First-principles data

r²SCAN run on MoWTaS6, nanosheet finished: lowest optical phonon at the zone centre (negative if imaginary) = 94.81 cm⁻¹
PET-OMat-S (machine-learned potential) run on hexagonal WZrC2 [P-6m2, hexagonal] finished: lowest optical phonon at the zone centre (negative if imaginary) = 139.1 cm⁻¹
PET-OMAD-S (machine-learned potential) run on tetragonal AlIn2YN4 [I-4m2, tetragonal] finished: lowest optical phonon at the zone centre (negative if imaginary) = -235.2 cm⁻¹
r²SCAN run on Cu3Au-type Ir3Ta, +0.75% biaxial strain parallel to (001) finished: lowest optical phonon at the zone centre (negative if imaginary) = 118.6 cm⁻¹
SevenNet-l3i5 (machine-learned potential) run on orthorhombic Ru2SrBaO6 [Amm2, orthorhombic] finished: lowest optical phonon at the zone centre (negative if imaginary) = 87.49 cm⁻¹
GGA-PBEsol run on tetragonal tungsten trioxide [P4/nmm, tetragonal] finished: lowest optical phonon at the zone centre (negative if imaginary) = -180.7 cm⁻¹
PET-MAD-S 1.6+D3(BJ) (machine-learned potential) run on YSc2InN4 [R-3m] finished: lowest optical phonon at the zone centre (negative if imaginary) = 104.5 cm⁻¹
CHGNet 0.3.0 (machine-learned potential) run on hexagonal BeZrSi [P63/mmc, hexagonal], -1.5% biaxial strain parallel to (10-10) finished: lowest optical phonon at the zone centre (negative if imaginary) = 93.25 cm⁻¹
r²SCAN run on MgAl2 [P-3m1], on the lattice of CdAl2 finished: lowest optical phonon at the zone centre (negative if imaginary) = 122.7 cm⁻¹
PET-OMAD-S (machine-learned potential) run on Sn3GeSi3 [Cm] finished: lowest optical phonon at the zone centre (negative if imaginary) = 28.14 cm⁻¹
rev-vdW-DF2 run on B6N5P [P-6m2] finished: lowest optical phonon at the zone centre (negative if imaginary) = -580.1 cm⁻¹
PET-OMAD-S (machine-learned potential) run on trigonal Cu2Au [P-3m1, trigonal], -2% uniaxial strain parallel to [0001] finished: lowest optical phonon at the zone centre (negative if imaginary) = 82.47 cm⁻¹
DFT-LDA run on BiSbSe2Te, nanosheet, isotropic in-plane strain of +0.75% finished: lowest optical phonon at the zone centre (negative if imaginary) = 48.55 cm⁻¹
CHGNet 0.3.0 (machine-learned potential) run on tetragonal Zn2SeS [P-4m2, tetragonal], +1% biaxial strain parallel to (001) finished: lowest optical phonon at the zone centre (negative if imaginary) = 90.65 cm⁻¹
EAM (force field) run on hexagonal Co6MoW [P-6m2, hexagonal] finished: lowest optical phonon at the zone centre (negative if imaginary) = -90.03 cm⁻¹
GGA-PBE run on tetragonal TiSi2C3 [I-4m2, tetragonal], (001)-plane biaxial strain: +2%, cell clamped out of plane finished: lowest optical phonon at the zone centre (negative if imaginary) = 219.4 cm⁻¹
vdW-DF-cx run on B2 MoTa, +0.5% biaxial strain parallel to (111) finished: lowest optical phonon at the zone centre (negative if imaginary) = 224.4 cm⁻¹
PET-MAD-S 1.6 (machine-learned potential) run on WSSe, nanosheet, isotropic in-plane strain of +0.8% finished: lowest optical phonon at the zone centre (negative if imaginary) = 187.4 cm⁻¹
SevenNet-l3i5 (machine-learned potential) run on rhombohedral Co6FeCrSi8 [R3, rhombohedral] finished: lowest optical phonon at the zone centre (negative if imaginary) = 131.4 cm⁻¹
SevenNet-l3i5 (machine-learned potential) run on tetragonal SnCs2GeI6 [P4/m, tetragonal] finished: lowest optical phonon at the zone centre (negative if imaginary) = -109.9 cm⁻¹
r²SCAN+rVV10 run on 1T-tin diselenide finished: lowest optical phonon at the zone centre (negative if imaginary) = 123.3 cm⁻¹
SevenNet-0+D3(BJ) (machine-learned potential) run on trigonal SnTiS4 [P-3m1, trigonal], (0001)-plane biaxial strain: +1.6%, cell clamped out of plane finished: lowest optical phonon at the zone centre (negative if imaginary) = 30.41 cm⁻¹
PET-MAD-S 1.6 (machine-learned potential) run on tetragonal CuTi [P4/nmm, tetragonal], -4.5% biaxial strain parallel to (001) finished: lowest optical phonon at the zone centre (negative if imaginary) = 189.2 cm⁻¹
PET-OMAD-S (machine-learned potential) run on Ti3WSi4 [Pmmm] finished: lowest optical phonon at the zone centre (negative if imaginary) = -63.45 cm⁻¹
PET-MAD-S 1.6 (machine-learned potential) run on tetragonal GaPb4 [I4/mmm, tetragonal] finished: lowest optical phonon at the zone centre (negative if imaginary) = 21.30 cm⁻¹
PET-OMAD-S (machine-learned potential) run on monoclinic K2WO4 (potassium tungstate) [C2/m, monoclinic], -0.8% biaxial strain parallel to (001) finished: lowest optical phonon at the zone centre (negative if imaginary) = 18.10 cm⁻¹
SevenNet-0 (machine-learned potential) run on tetragonal PdCo2Fe [P4mm, tetragonal] finished: lowest optical phonon at the zone centre (negative if imaginary) = 98.49 cm⁻¹
rigid-ion Morse (force field) run on GeZr2O6 [C222] finished: lowest optical phonon at the zone centre (negative if imaginary) = 20.79 cm⁻¹
MACE-MPA-0 (machine-learned potential) run on rutile germanium dioxide finished: lowest optical phonon at the zone centre (negative if imaginary) = 159.7 cm⁻¹
MACE-MPA-0 (machine-learned potential) run on Sr2TiNbO6 [P4/mmm], -1.5% biaxial strain in the (001) plane finished: lowest optical phonon at the zone centre (negative if imaginary) = -108.6 cm⁻¹
GGA-PBE run on ZrRu3C [Pm-3m], at 4 GPa finished: lowest optical phonon at the zone centre (negative if imaginary) = 158.2 cm⁻¹
PET-OMat-S (machine-learned potential) run on orthorhombic BePbSSe [Pmm2, orthorhombic] finished: lowest optical phonon at the zone centre (negative if imaginary) = 72.16 cm⁻¹